Computed values

product complex of the gas-phase ligand exchange PtF6 + SiH3N(CH3)2 → Pt(N(CH3)2)F5 + SiH3F, triplet spin state by ωB97X-D3(BJ) → separation of the silicon and fluorine atoms between which the reaction forms a bond 1.62 angstrom, Mayer bond order of the Si–F bond formed in the reaction 0.97
transition state for the gas-phase abstraction reaction SiF4 + SiCl3 → SiF3 + SiCl3F, along the doublet reaction coordinate by ωB97X-D3(BJ) → breaking Si–F bond length 1.82 angstrom, MBO of the breaking Si–F bond 0.62, r(Si–F) for the bond being formed 1.91 angstrom, BO_Mayer(Si–F) of the forming bond 0.53